DFT results

1. cubic RuBa2H6 [Fm-3m, cubic], Ru-99 Mossbauer data: r2SCAN Ru isomer shift relative to Ru metal -0.22 mm/s, e²qQ for Ru 0.00 mm/s
2. tetragonal AuPd5Ca8 [I-4, tetragonal]: r2SCAN density of states at the Fermi level 0.42 per eV per atom
3. ScMn2BC [Cmcm]: r2SCAN theoretical band-gap energy 0.0 eV
4. cubic Al18V2Mg3 [Fd-3m, cubic]: r2SCAN Im ε_inter at ħω = 0.5 eV 82, Im ε_inter at ħω = 0.75 eV 70, Im ε_inter at ħω = 1 eV 77, Im ε_inter at ħω = 1.25 eV 69, Im ε_inter at ħω = 1.5 eV 55, Im ε_inter at ħω = 2 eV 36